{"formula": "CaMgBiH", "sg": "P4/nmm", "xc": "DFT (LDA)", "remark": "without LO-TO splitting", "highest zone-center phonon frequency [cm-1]": 776}
{"formula": "ordered MgS0.5Te0.5", "sg": "I-42d", "xc": "DFT-PBEsol", "volume [Å³/atom]": 27.4}
{"formula": "BaCaO2", "sg": "P63/mmc", "xc": "DFT-PBEsol", "remark": "without LO-TO splitting", "highest zone-center phonon frequency [cm-1]": 488}
{"formula": "ordered InP0.2Sb0.8", "sg": "R3m", "case": "+3% biaxial strain in the (0001) plane", "xc": "DFT-PBEsol", "lowest optical phonon at the zone centre (negative if imaginary) [cm⁻¹]": 25.66}
{"formula": "Pb3SnSTe3", "sg": "R3m", "xc": "DFT (r2SCAN)", "remark": "without LO-TO splitting", "highest zone-center phonon frequency [cm-1]": 182}
{"formula": "MgZnGeSeS3", "sg": "P1", "xc": "DFT-PBEsol", "bulk modulus [GPa]": 40}
{"formula": "Sr2HgO3", "sg": "R-3m", "case": "on the lattice of Ba2HgO3", "xc": "DSH", "theoretical smallest direct gap [eV]": 4.521}
{"formula": "HfZrZnN", "sg": "C2/m", "xc": "DFT-PBEsol", "bulk modulus [GPa]": 144}
{"formula": "Y3AuZn2", "sg": "P-3m1", "xc": "MACE-MPA-0 (machine-learned potential)", "volume [Å³/atom]": 23.2}
{"formula": "ZrAuBr6", "sg": "P-1", "xc": "HSE06+D3(BJ)", "remark": "without LO-TO splitting", "highest zone-center phonon frequency [cm-1]": 253}
{"formula": "SbInO3", "sg": "Pnma", "xc": "hybrid DFT (HSE06)", "mean electron effective mass [m_e]": 0.67}
{"formula": "CsKS", "sg": "R-3m", "xc": "vdW-DF", "volume [Å³/atom]": 41.3}
{"formula": "HfPtSi", "sg": "F-43m", "xc": "PET-MAD-S 1.6+D3(BJ) (machine-learned potential)", "shear modulus (Hill average) [GPa]": 69.15, "Young's modulus (Hill average) [GPa]": 183.6, "elastic constant C11 [GPa]": 250.8, "elastic constant C12 [GPa]": 140.8, "elastic constant C44 [GPa]": 80.60, "Poisson's ratio (Hill average)": 0.328}
{"formula": "Cs2LiCdF6", "sg": "I4/mmm", "xc": "hybrid DFT (HSE06)", "remark": "doubtful: it relaxed to a cell whose proportions differ from the given one's by over 8%", "theoretical band gap [eV]": 0.00}
{"formula": "LaAu5", "sg": "P6/mmm", "xc": "PET-OMat-S (machine-learned potential)", "remark": "without LO-TO splitting", "highest zone-center phonon frequency [cm-1]": 181}
{"formula": "ZnN2", "sg": "C2/m", "case": "on the lattice of HgN2", "xc": "hybrid DFT (HSE06)", "theoretical smallest direct gap [eV]": 1.446}
{"formula": "barium carbide", "sg": "C2/m", "xc": "hybrid DFT (HSE06)", "lowest optical phonon at the zone centre (negative if imaginary) [cm⁻¹]": 41.72}
{"formula": "MoB2", "sg": "Pmmn", "xc": "DFT (LDA)", "remark": "without LO-TO splitting", "highest zone-center phonon frequency [cm-1]": 781}
{"formula": "HfZrTiTe3S3", "sg": "P1", "xc": "optB88-vdW", "density of states within about 0.4 eV of the Fermi level [states/eV per atom]": 0.293, "energy of mixing from HfZrTiS6 and HfZrTiTe6 in the R3 structure [meV/atom]": 12.59}
{"formula": "ZrBr4", "sg": "P2/c", "xc": "DFT (LDA)", "remark": "doubtful: it includes the strain energy of another functional's geometry", "formation energy [eV/atom]": -1.71, "lab value": "ZrBr4 (Pa-3): formation enthalpy = -803 kJ/mol (298 K)"}
{"formula": "ordered Mg0.5Cd0.25Zn0.25Te", "sg": "R3m", "xc": "PET-OMAD-S (machine-learned potential)", "elastic constant C44 [GPa]": 31.67, "Poisson's ratio (Hill average)": 0.322, "longitudinal speed of sound in a polycrystal [km/s]": 3.659, "transverse speed of sound in a polycrystal [km/s]": 1.874, "elastic Debye temperature [K]": 212.9}
{"formula": "BaPdO3", "sg": "P63mc", "case": "-1.2% uniaxial strain along [11-20]", "xc": "BLYP", "volume [Å³/atom]": 16.3}
{"formula": "Sc2Zr2Cd", "sg": "I4/mmm", "xc": "hybrid DFT (HSE06)", "density of states within about 0.2 eV of the Fermi level [states/eV per atom]": 0.911}
{"formula": "ScSnTe", "sg": "P4/nmm", "xc": "r²SCAN-L", "density of states within about 0.2 eV of the Fermi level [states/eV per atom]": 0.491}
{"formula": "CoIn2SnBi", "sg": "P3m1", "xc": "PET-OMat-S (machine-learned potential)", "bulk modulus [GPa]": 44}
{"formula": "Al3PAs2", "sg": "P3m1", "xc": "LAK", "mean electron effective mass [m_e]": 0.41}
{"formula": "ZrSeTe", "sg": "C2/m", "case": "+1.6% uniaxial strain along [100]", "xc": "r²SCAN+SOC", "density of states within about 0.2 eV of the Fermi level [states/eV per atom]": 0.113}
{"formula": "TaMoAu", "sg": "Cmmm", "xc": "PET-OMat-S (machine-learned potential)", "volume [Å³/atom]": 17.0}
{"formula": "ZrTi3C2S2", "sg": "P3m1", "xc": "DFT (r2SCAN)", "volume [Å³/atom]": 13.2}
{"formula": "ordered Sn0.4Ge0.6", "sg": "C2/m", "xc": "DFT-PBEsol", "density of states within about 0.2 eV of the Fermi level [states/eV per atom]": 0.052}
{"formula": "CoAl2", "sg": "Fm-3m", "xc": "RPA@r²SCAN", "formation energy [eV/atom]": -0.21}
{"formula": "YZrTe", "sg": "P4/nmm", "xc": "DFT (r2SCAN)", "resistivity times mean free path, ρλ (along c) [10⁻¹⁶ Ω m²]": 30.72}